Calculated properties

1. Mg2PbSe4Sn (Pmm2): HSE06 (remark: doubtful: it includes the strain energy of another functional's geometry) formation energy from the elements -0.90 eV atom⁻¹
2. Li4MgP2 (Cmmm): rev-vdW-DF2 formation energy from the elements -0.36 eV atom⁻¹
3. ordered Ga0.875Al0.125Se (P3m1): r2SCAN+D3(BJ) formation energy from the elements -0.70 eV atom⁻¹
4. Cu15Pt (P-6m2): PBEsol formation energy from the elements -0.02 eV atom⁻¹
5. Ni2TaW5 (P-4m2): r2SCAN formation energy from the elements 0.14 eV atom⁻¹
6. LuYTl6 (P4/mmm): PBEsol formation energy from the elements -0.25 eV atom⁻¹
7. FeSbTi (P63mc): SevenNet-0 (machine-learned potential) (remark: doubtful: it relaxed to a cell whose proportions differ from the given one's by over 8%) formation energy from the elements -0.40 eV atom⁻¹
8. NbO6Rb2Ta (Imm2): PBEsol formation energy from the elements -2.63 eV atom⁻¹
9. Cr4Se8V (P-3m1): mBEEF (remark: doubtful: it includes the strain energy of another functional's geometry) formation energy from the elements -0.65 eV atom⁻¹
10. OsV10 (C2/m): MACE-MPA-0 (machine-learned potential) formation energy from the elements -0.16 eV atom⁻¹
11. Zn3Cd3S5Se (P1): r2SCAN formation energy from the elements -0.86 eV atom⁻¹
12. Au5Si3 (P4/mmm): r2SCAN+SOC (remark: doubtful: it includes the strain energy of another functional's geometry) formation energy from the elements 0.24 eV atom⁻¹
13. MnPt2Zr (Pmmm): SevenNet-l3i5 (machine-learned potential) (remark: not the ground state) formation energy from the elements -0.75 eV atom⁻¹
14. Ca4AuCu3 (Pmm2): PBEsol formation energy from the elements -0.28 eV atom⁻¹
15. AsCaCu (I41md): SCAN (remark: doubtful: it includes the strain energy of another functional's geometry) formation energy from the elements -0.85 eV atom⁻¹
16. CoInRh2 (I4/mmm): vdW-DF2 formation energy from the elements 0.00 eV atom⁻¹
17. Pb3CdS4 (P-43m): r2SCAN+rVV10 formation energy from the elements -0.49 eV atom⁻¹
18. LiLuNiGe (F-43m): MS1 formation energy from the elements -0.57 eV atom⁻¹
19. Pb3Hg2S4Se (I-4m2): PBEsol formation energy from the elements -0.24 eV atom⁻¹
20. CoH6LiNa2 (Fm-3m): HSE06 formation energy from the elements -0.33 eV atom⁻¹
21. MgMo5Se8 (F-43m): PET-OMat-S (machine-learned potential) formation energy from the elements -0.29 eV atom⁻¹
22. Ag4InY (Cmmm): PBEsol formation energy from the elements -0.20 eV atom⁻¹
23. RuCo2CuAl4 (I4/mmm): PET-OMat-S (machine-learned potential) formation energy from the elements -0.54 eV atom⁻¹
24. Ag3CdTi4Zr4 (I4mm): r2SCAN+SOC formation energy from the elements -0.06 eV atom⁻¹